First-principles data

| Compound | Case | Method | Remark | Result |
|---|---|---|---|---|
| amorphous Al2O3 on an amorphous In3GaZn2O8 substrate | O atom (bonded to 3 Al at 1.77 to 1.97 Å; 2.8 Å from the defect's centre; 2.6 Å into the amorphous Al2O3 from the interface) at an O vacancy (charge 0; 4.2 Å into the amorphous Al2O3 from the interface) in a stack | HSE06 ΔSCF | atoms' shifts narrowly missed their lab check; one small model of the interface | O 1s BE shift vs. the same atom without the defect 1.24 eV |
| amorphous In-Ga-Zn oxide (In:Ga:Zn = 1:3:2) | O atom (neighbours Ga at 1.80 Å (which has 4 O), Zn at 1.99 Å (4 O), In at 2.06 Å (4 O); 2.81 Å from the defect) at interstitial H (charge -1; as H on metal; nearest metals In at 1.8 Å, Ga at 2.7 Å, Ga at 2.7 Å, Zn at 2.8 Å and Zn at 2.9 Å) | LAK ΔSCF on r2SCAN geometries | not checked against measurements; a learned potential made the glass; usually not the lowest form at this charge; without the cell's charged background, about 0.2 eV higher per unit of positive charge | ΔBE(O 1s) relative to the O mean in the defect-free film -0.54 eV |
| Ga-Zn-O in the amorphous phase (Ga:Zn at. ratio 1:1) | O atom (neighbours Ga at 1.84 Å (which has 4 O), Ga at 1.86 Å (4 O), Zn at 2.02 Å (4 O)), defect-free, quenched sample 2 | LAK ΔSCF on r2SCAN geometries | not checked against measurements; a learned potential made the glass | ΔBE(O 1s) relative to the O mean in the defect-free film 0.25 eV |
| HfO2/SiO2 on (001) Si0.75Ge0.25 coherently strained to silicon | O atom (bonded to 1 Si at 1.71 Å and 3 Hf at 2.27 to 2.33 Å; 2.0 Å into the amorphous HfO2 from the SiO2/HfO2 interface nearest the channel's upper face) in a stack | PBEsol ΔSCF on HSE06 geometries | atoms' shifts narrowly missed their lab check; one small model of the interface; the alloy is an ordered stand-in; a final state kept from drawing electrons into an empty level; includes this model's interface dipole | O 1s core-electron binding-energy shift ΔEb against the interior average of the amorphous SiO2 on the top face of the channel -0.27 eV; initial-state (IS) core-level shift ΔEIS of O 1s, with the mean binding energy inside the amorphous SiO2 on the channel's top face taken as zero 0.60 eV; final-state contribution to the O 1s core-level shift relative to the mean line inside the amorphous SiO2 on the upper face of the channel -0.87 eV |